Simulation summary

Within DFT (PBE), the orthorhombic CdSbS2Cl (001) surface (Pnma) (6.4 Å thick film) is found to have an electron affinity χ of 4.39 eV. Within HSE06@PBE, a freestanding sheet of rhombohedral Bi2Te2Se (R-3m) (3 monolayers) is found to have an electron affinity χ of 4.52 eV. A freestanding sheet of B6C3SeS2 was studied in HSE06 hybrid DFT (remark: doubtful), where its electron affinity χ equals 3.13 eV. Within PBE+D3(BJ), a freestanding sheet of orthorhombic Sb2Se3 (Pnma) (1 layer thick) is found to have an electron affinity χ of 4.36 eV. In the lab, Sb2Se3 (Pnma) shows an electron affinity of 4.15 eV. A freestanding sheet of trigonal InGaSe2 (P3m1) (2 monolayers) was studied in HSE06@PBE, where its electron affinity χ equals 4.35 eV. A freestanding sheet of MnBiSbTe4 was studied in DFT (PBEsol), where its electron affinity χ equals 4.12 eV. Within PBEsol+D3, the orthorhombic Ga3P2As (100) surface (Imm2) (7.8 Å thick film) is found to have an electron affinity χ of 4.08 eV. Within rVV10, the rhombohedral Al2O3 (11-20) surface (R3m) (9.1 Å thick film) is found to have an electron affinity χ of 3.63 eV. Experiment gives Al2O3 (amorphous) an electron affinity of 3 eV. Within DFT (PBEsol), Sn_Se⁰ (site 3 of 4) in a sheet of Sn2GeS2Se4 (supercell size: 27 atoms) is found to have an electron affinity χ of 4.90 eV. Within DFT (PBE), Se_Te (site 3 of 6) in a sheet of Bi3SbTe6 (1 out of 12) is found to have an electron affinity χ of 4.52 eV. The (010) surface of TiO2-II (Pbcn) (11.0 Å film) was studied in DFT (PBEsol), where its electron affinity χ equals 4.48 eV. Experiment gives TiO2 (phase not stated) an electron affinity of 4.2 eV (approximate, solar cell photoanode). A freestanding sheet of monoclinic BiSbTe3 (P2/m) (1 layer thick) was studied in DFT-LDA, where its electron affinity χ equals 4.32 eV. A freestanding sheet of rhombohedral GeBi2S2Te2 (R3m) (1 layer thick) was studied in r²SCAN+rVV10 (remark: doubtful), where its electron affinity χ equals 4.86 eV. A freestanding sheet of Mo4SeS3Te4 was studied in DFT-LDA (remark: doubtful), where its electron affinity χ equals 4.75 eV. Within r²SCAN+rVV10, a (11-20)-oriented film of LiGaS2 (thickness t ≈ 8 Å (ordered-cell indices), Te substitution at the outermost S sites) is found to have an electron affinity χ of 3.97 eV. Within DFT (PBE), the (110) surface of diamond cubic Si (Fd-3m) (5.8 Å film, hydrogen-capped) is found to have an electron affinity χ of 3.38 eV. Within DFT-LDA, the (11-20) surface of CuPt-ordered GaAlAs2 (R3m) (8.1 Å film) is found to have an electron affinity χ of 4.33 eV. A freestanding sheet of Hf3Se5S was studied in HSE06 hybrid DFT, where its electron affinity χ equals 4.79 eV. the orthorhombic In2GaSb3 (010) surface (Imm2) (13.5 Å thick film) was studied in r2SCAN meta-GGA, where its electron affinity χ equals 4.11 eV. the orthorhombic Pb2SnSe2Te (100) surface (Imm2) (4.4 Å thick film) was studied in DFT (PBEsol), where its electron affinity χ equals 3.61 eV. the delafossite AgAlO2 (11-20) surface (R-3m) (7.3 Å thick film) was studied in DFT (PBEsol), where its electron affinity χ equals 4.08 eV. the trigonal HgZnSe2 (11-20) surface (P3m1) (6.2 Å thick film) was studied in DFT (PBE), where its electron affinity χ equals 4.09 eV. Within DFT (PBEsol), the sphalerite ZnTe (110) surface (4.3 Å thick film) is found to have an electron affinity χ of 3.03 eV. Measurements on ZnTe (F-43m) find an electron affinity of 3.5 eV (300 K). the monoclinic Ge2SeTe (010) surface (Cm) (8.1 Å thick film) was studied in r2SCAN meta-GGA, where its electron affinity χ equals 4.10 eV.